Calculated properties

crystal & symmetry & system & theory & avg. 1NN radial relaxation around the defect (+ outward, − inward) [Å] & maximum displacement of a host atom from its unrelaxed position [Å] \\
\hline
InGa4Sb5 & Cm & neutral Ga vacancy (site 1 of 4), 30-atom cell & DFT (PBE) & -0.301 & 0.318 \\
purple plague (AuAl2) & Fm-3m & neutral Al vacancy, 24-atom cell & DFT (r2SCAN) & 0.048 & 0.048 \\
Hf3ZrS8 & P-3m1 & V_{S}^0 (site 1 of 4), 36-atom supercell & PBE+D3(BJ) & 0.320 & 0.338 \\
Sc5InN6 & C2/m & V_{N}^0 (next to 1 In and 5 Sc), 36-atom supercell & DFT (PBEsol) & 0.052 & 0.219 \\
rock-salt lead(II) selenide & - & V_{Pb}^0, 32-atom supercell & DFT (PBE) & 0.086 & 0.086 \\
HfZrNbN3 & Imm2 & V_{Nb}^0, 30-atom supercell & DFT (r2SCAN) & 0.086 & 0.162 \\
Ge3SSeTe & Cm & neutral S-on-Se antisite, 24-atom cell & DFT (PBEsol) & -0.045 & 0.089 \\
WTiSi2 & Pmm2 & V_{W}^0, 32-atom supercell & DFT (PBEsol) & -0.041 & 0.106 \\
AuAg7 & Pmm2 & V_{Au}^0, 32-atom supercell & DFT (PBEsol) & -0.037 & 0.049 \\
cesium manganese iodide (CsMnI3) & P63/mmc & V_{I}^0, 30-atom supercell & DFT (PBE) & 0.397 & 0.409 \\
InBP2 & R3m & neutral P-on-B antisite, 28-atom cell & DFT (PBEsol) & 0.286 & 0.415 \\
Ti2HfCN2 & P-3m1 & V_{C}^0, 24-atom supercell & DFT-LDA & 0.094 & 0.094 \\
ScInN2 & Pmmn & neutral N vacancy (next to 4 In and 2 Sc), 32-atom cell & DFT (r2SCAN) & -0.002 & 0.106 \\
HfTiSi4 & Amm2 & V_{Hf}^0, 30-atom supercell & DFT (PBE) & -0.127 & 0.232 \\
CoNiSi4 & R-3m & V_{Ni}^0, 24-atom supercell & DFT (PBEsol) & -0.063 & 0.083 \\
Si4Ge3Sn & P3m1 & neutral Si vacancy (next to 4 Ge), 32-atom cell & DFT (PBE) & -0.151 & 0.312 \\
W3MoSe5Te3 & P3m1 & Te_{W}^0 (site 2 of 3), 36-atom supercell & rev-vdW-DF2 & 0.303 & 0.615 \\
ZrMoS3Te & P3m1 & V_{S}^0 (site 1 of 6), 36-atom supercell & PBE+D3(BJ) & 0.368 & 1.475 \\
Sn2S3Se & P3m1 & V_{S}^0 (site 2 of 6), 36-atom supercell & PBE+D3(BJ) & 0.052 & 0.672 \\
iron(II) chromite (FeCr2O4) & Fd-3m & V_{Cr}^0, 28-atom supercell & DFT (PBEsol) & 0.193 & 0.245 \\
GeSiO4 & Cmmm & V_{Ge}^0, in-plane biaxial strain of +2%, (001)-oriented ({001} in the tetragonal setting), supercell size 24 atoms & DFT (PBEsol) & 0.085 & 0.146 \\
Na2CoAlO4 & C2/m & neutral O vacancy (next to 2 Al and 1 Co), 32-atom cell & DFT (PBEsol) & 0.021 & 0.150 \\
Sn2PtS6 & P-3m1 & neutral S-on-Sn antisite, 36-atom cell & PBE+D3(BJ) & -0.095 & 0.124 \\
SnSi7Ge8 & I-4m2 & Ge_{Si}^0 (site 1 of 2), 32-atom supercell & DFT (r2SCAN) & 0.038 & 0.040 \\